{"formula": "monoclinic ZnN₃", "sg": "P2₁/c, #14", "case": "fixed HgN₃ cell", "xc": "HSE06+D3", "remark": "doubtful: a control may not isolate what it is meant to, or may not be quite as described", "theoretical minimum direct energy gap [eV]": 3.452}
{"formula": "rhombohedral magnesium aluminate", "sg": "R3m, #160", "xc": "HSE", "theoretical minimum direct energy gap [eV]": 6.694}
{"formula": "triclinic C₁₄H₂₂Cl₂Cu₂N₄O₂", "sg": "P-1, #2", "case": "P = 4 GPa", "xc": "HSE06+D3(BJ)", "theoretical minimum direct energy gap [eV]": 1.460}
{"formula": "monoclinic ordered Rb₀.₄Na₀.₆Br", "sg": "C2/m, #12", "xc": "B1WC", "theoretical minimum direct energy gap [eV]": 5.096}
{"formula": "monoclinic ordered Hg₀.₂₅Zn₀.₇₅S₀.₂₅Se₀.₇₅", "sg": "Cm, #8", "case": "biaxially strained by +1.2% in the (001) plane", "xc": "HSE", "theoretical minimum direct energy gap [eV]": 1.585}
{"formula": "trigonal InAl₅As₄P₂", "sg": "P3m1, #156", "case": "P = 2 GPa", "xc": "DD-r²SCANH", "theoretical minimum direct energy gap [eV]": 2.730, "median optical transition energy E_med [eV]": 5.507}
{"formula": "Cs2PdO2", "sg": "Immm", "xc": "GGA-PBEsol", "theoretical minimum direct energy gap [eV]": 0.938}
{"formula": "cubic ordered Cd₀.₂₅Hg₀.₇₅S", "sg": "P-43m, #215", "case": "biaxially strained by -3% in the (110) plane", "xc": "HSE", "theoretical minimum direct energy gap [eV]": 0.779}
{"formula": "tetragonal CdSn₂O₃", "sg": "P4mm, #99", "xc": "M06-SX", "theoretical minimum direct energy gap [eV]": 1.418}
{"formula": "CdI2-type SiS2", "sg": "P-3m1", "xc": "rev-vdW-DF2", "theoretical minimum direct energy gap [eV]": 1.937}
{"formula": "PbS3", "sg": "P21/m", "case": "at 1.5 GPa", "xc": "HSE", "theoretical minimum direct energy gap [eV]": 0.503, "median optical transition energy E_med [eV]": 2.380}
{"formula": "tetragonal CuCd₂GaS₄", "sg": "I-42m, #121", "xc": "SCAN+rVV10", "theoretical minimum direct energy gap [eV]": 0.869}